DFT results

IrSi (iridium monosilicide) (space group Pnma), Si monovacancy (VSi) by RPBE (remark: the same calculation in r2SCAN missed its lab check on diffusion in compounds; the perfect crystal would probably distort at 0 K; a lower path may exist; the crystal distorts easily, so it may depend on the cell; may not be converged with the cell's size) => Ea for diffusion ∥ a, including the formation energy, stoichiometric material at 300 °C 3.16 eV, Ea of diffusion along [001], formation energy included, stoichiometric material at 300 °C 3.16 eV